- the gas-phase protolysis TiH3I + H2 → TiH4 + HI: ωB97X-D3(BJ) r_Ti–H (new bond in product 1) 1.69 Å, Mayer's bond order for the new titanium-hydrogen bond in the first-listed product 0.97, Hirshfeld charge q(Ti) in the first product 0.57 e, interatomic distance R(H-I) of the newly created bond in the second product 1.61 Å, H-I Mayer BO (bond formed, product 2) 0.99
- zinc-blende Si0.5Ge0.5, manganese incorporated on the silicon sublattice, an ordered alloy, charge 0, spin 3/2, about C3v symmetry, nucleus: Si with 4 Ge at 2.38 to 2.40 Å, 3.92 Å from the atom with the most spin, mean of 3 alike: HSE (remark: may be spin-contaminated; sensitive to the k-mesh) site spin magnetisation (Voronoi-cell integration) -0.002 electrons, atomic s spin population ρ_s (PAW sphere) 0.001 electrons, PAW-sphere p spin population of the atom -0.003 electrons
- Ga2O3 in the amorphous state, O atom (neighbours Ga at 1.86 Å (which has 4 O), Ga at 1.92 Å (5 O), Ga at 1.98 Å (6 O)), defect-free, quenched sample 8, 1 eV broadening, energy scale calibrated to ZnO's measured peak: r2SCAN with a full core hole (remark: such values missed their lab check; a learned potential made the glass) O K-edge XANES onset energy at σ = 0.25 Mb 532.31 eV, centroid energy of the O K-edge absorption spectrum between 528 and 548 eV 539.03 eV, O K-edge XANES peak energy (peak 1 of 2) 534.1 eV, O K-edge absorption peak energy (2nd of 2 peaks) 540.3 eV
- wurtzite-structure AlN containing 16.7 at.% calcium and 16.7 at.% titanium relative to total cations, (0001) film at -1% biaxial strain, one quasi-random Al32Ca8Ti8N48 cell, uniform polarization reversal through the layered hexagonal structure: LDA (remark: the same calculation in r2SCAN+rVV10 missed its lab check; real films switch at far lower fields) homogeneous-switching coercive field from the path's steepest slope, forward 33.4 MV/cm, intrinsic coercive field for backward switching, from the steepest slope of the energy path 32.0 MV/cm
- cubic gallium phosphide [F-43m, no. 216], cleavage along the (111) plane, with a stepped cut in a cell of 7.71 × 7.71 Å at 60°: HSE06 on r2SCAN geometries (remark: not checked against measurements; may depend on the slab's thickness) relaxed cleavage energy (sum over both faces, most stable structure found in r2SCAN) 2.25 J m⁻²
- bare (110) facet of InP, band of the rock of CH3 bonded to Si (mixed with the antisymmetric Si-C stretch of CH3 bonded to Si; the 4th highest in wavenumber of 4 such; 2 modes per cell) at the reacting site after the step SiMe3(NMe2) → SiMe3* + NMe2*, 1.5 nm² cell: GGA-PBEsol (remark: not checked against measurements; the product may have lower forms) IR band intensity per simulation cell (electric field along the surface normal) 0.1 km/mol
- amorphous In-Ga-Zn oxide (In:Ga:Zn = 1:3:2), Ga atom (bonded to 4 O at 1.83 to 1.94 Å), defect-free, quenched sample 8: r²SCAN (remark: such values missed their lab check; a learned potential made the glass) gallium-71 quadrupolar coupling C_Q -26.6 MHz, η_Q 0.86
- amorphous In-Ga oxide (In:Ga = 2:1), O atom (neighbours In at 2.09 Å (which has 5 O), In at 2.11 Å (6 O), In at 2.28 Å (6 O), In at 2.46 Å (6 O)), defect-free, quenched sample 6, 1 eV broadening, energy scale calibrated to ZnO's measured peak: r2SCAN with a full core hole (remark: not checked against measurements; a learned potential made the glass) O K-edge absorption cross section at the 1st of 4 peaks 1.20 Mb, O K-edge XANES peak height (absolute cross section, 2nd of 4 peaks) 0.66 Mb, O K-edge XANES peak cross-section (peak 3 of 4) 0.68 Mb, σ_peak (O K-edge, peak 4 of 4) 0.46 Mb
- BN [F-43m], Si on B's site next to Si on B's site, charge +1, spin 1/2, about C2v symmetry, nucleus: N with 4 B at 1.57 to 1.59 Å, 2.98 Å from the atom with the most spin, mean of 2 alike: PBEsol on HSE06 geometries isotropic ¹⁴N hfcc 12.4 MHz, dipolar hyperfine coupling T of ¹⁴N (A∥ = A_iso + 2T) 0.18 MHz, e²Qq/h (¹⁴N) 0.31 MHz, site spin magnetisation (Voronoi-cell integration) 0.004 electrons
- amorphous In-Ga-Zn oxide (In:Ga:Zn = 1:1:4), hydroxyl's O at interstitial H (charge +1): LAK with a full core hole on r2SCAN geometries (remark: such values missed their lab check; a learned potential made the glass; most sites include a lasting rearrangement of the glass) standard deviation (1σ) of the O K-edge absorption centroid shift over 23 sites 0.23 eV, shift in the centre of gravity of the O K-edge absorption with respect to the same atom in the absence of the defect, mean across the 4 sites with 1 Ga and 2 Zn bonded neighbours 0.98 eV, shift in the centre of gravity of the O K-edge absorption with respect to the same atom in the absence of the defect, mean across the 6 sites with 1 In and 2 Zn bonded neighbours 1.09 eV, shift of the O K-edge absorption centroid relative to the same atom without the defect, mean over the 5 sites bonded to 3 Zn 0.79 eV
- cubic ordered Ga0.25Al0.75P [P-43m, no. 215], germanium incorporated on the phosphorus sublattice, an ordered alloy: r2SCAN with HSE06 band edges + a polaron self-interaction correction (remark: may be too deep; a charge may not be stable; this method missed its lab check) (0/-) defect level above the top of the valence band 0.82 eV, (0/-) defect level below the bottom of the conduction band 1.48 eV
- the reaction CH3OH* → CH2OH* + H* on Ir(111) precovered with 7.8 CO per nm², 1.03 nm² cell: optB88-vdW//rev-vdW-DF2 (remark: not checked against measurements; the layer rearranges into a higher form than its reference, and a lower one may exist) reaction energy at infinite separation of the adsorbed species 0.10 eV
- bare Al(111), reaction Cl* + SiH3* → SiH3Cl (ligand's removal by a reducing agent's fragment; following SiH3Cl → SiH3* + Cl*; the grafted Si is bonded to one Al of the surface), 1.10 nm² cell: transition-state theory on rev-vdW-DF2//r2SCAN+rVV10 (remark: not checked against measurements; its electronic state is in doubt) log k (base 10, s⁻¹), 100 °C -3.0, log k (base 10, s⁻¹), 200 °C 0.1, log k (base 10, s⁻¹), 300 °C 2.2, log k (base 10, s⁻¹), 400 °C 3.6
- indium zinc oxide (amorphous, 5 In per 1 Zn), O atom (neighbours In at 2.14 Å (which has 6 O), In at 2.15 Å (7 O), In at 2.19 Å (6 O), In at 2.26 Å (5 O)), defect-free, quenched sample 6: HSE06 ΔSCF on r2SCAN geometries (remark: not checked against measurements; a learned potential made the glass) O 1s core-level binding energy shift relative to the O average in the defect-free film -0.01 eV
- amorphous multicomponent oxide with In, Ga and Zn cations in a mole ratio of 1:2:1, O atom (neighbours Ga at 1.91 Å (which has 4 O), Ga at 1.92 Å (4 O), In at 2.28 Å (5 O), In at 2.38 Å (6 O)), defect-free, quenched sample 5: r2SCAN ΔSCF (remark: not checked against measurements; a learned potential made the glass) O 1s core-level binding energy shift relative to the O average in the defect-free film 0.66 eV
- Mo(321) precovered with 5.4 Al per nm², with adsorbed Mo(N(CH3)2)4, 1.67 nm² cell: rev-vdW-DF2 net charge of the adsorbed species by Bader analysis -1.59 e, change in work function due to adsorption -1.03 eV, harmonic ν_max of the adsorbate 3097 cm⁻¹
- tetragonal germania, interstitial potassium, in the lowest form on its migration path: GGA-PBEsol (remark: not checked against measurements) lowest principal elastic dipole moment at charge +1 and E_F = E_v (positive sign: defect expands the lattice) 13.1 eV, intermediate principal value of the elastic dipole tensor (positive = expansive) for charge state +1, Fermi level at the VBM 39.4 eV, largest elastic dipole eigenvalue at charge +1, Fermi energy at the valence-band maximum (positive if the lattice expands) 39.4 eV
- interstitial H in amorphous In-W oxide (In:W = 14:1), 156-atom sample no. 5: DD-PBE0 (remark: a learned potential made the glass; the activation energy is too high, to judge by measurements on In-Ga-Zn oxides) long-range migration barrier from the lowest-energy site, charge state +1 1.39 eV
- gaseous TiC10F3H15, the monomer of Ti2(C5Me5)2F6, from the crystal with space group P21/c, 6 formula units per primitive cell: rev-vdW-DF2 dipole moment μ 4.61 D
- ordered Hf0.5Zr0.5O2 [Pc, no. 7], defect pair of scandium incorporated on the hafnium sublattice and strontium incorporated on the hafnium sublattice, polar orthorhombic phase, Hf and Zr in alternate (001) planes, charge 0, spin 1/2, about C1 symmetry, nucleus: Sr with 8 O at 2.32 to 3.12 Å, part of the defect, 2.32 Å from the atom with the most spin: HSE (remark: a lower, rearranged state exists; the isotropic part lacks core polarization) isotropic HFC of ⁸⁷Sr -19.7 MHz, ⁸⁷Sr anisotropic hyperfine coupling b (A∥ = a + 2b) -7.50 MHz
- near-interface Si vacancy in Al2O3/Si(001), 8.6 Å into the Si from interface 2, the lower (001) face of Si against Al2O3, at a site bonded to 4 Si, Fermi level at the VBM of Si, against Si: HISS (remark: one site in one model; not checked against measurements) E_f (q = +1) 4.32 eV, E_f (q = -1) 5.66 eV
- the reaction AlH2(N(CH3)3)* → AlH(N(CH3)3)* + H* on Al-terminated Ni2Al3(10-11): harmonic transition-state theory on RPBE//rev-vdW-DF2 log10 of the forward rate constant in s⁻¹ at 200 °C 10.4, log10 of the forward rate constant in s⁻¹ at 300 °C 10.9, log10 of the forward rate constant in s⁻¹ at 400 °C 11.3, log10 of the backward rate constant in site⁻¹ s⁻¹ at 300 °C and unit coverages 7.9
- MoO2Cl2/Si(111):F, with each top-layer Si bonded to a single F, coverage 0.87 per nm², intact: r2SCAN+rVV10 (remark: an idealized termination) surface distortion energy 0.20 eV, adsorbate distortion energy 0.03 eV, E_int between the deformed adsorbate and surface -0.69 eV, non-local van der Waals contribution to the adsorption energy -0.35 eV, change in vibrational zero-point energy (ZPE) due to adsorption 0.02 eV, highest-frequency harmonic mode of the adsorbate 1035 cm⁻¹
- rhombohedral LAO, defect pair of calcium incorporated on the lanthanum sublattice and interstitial hydrogen, in its lowest form at each charge: HSE (remark: rough, as the host's stress is far from linear; it may have changed its form; not checked against measurements) formation enthalpy change of the defect in charge state 0 with uniaxial loading along [100] to -1% strain, preferred orientation -20 meV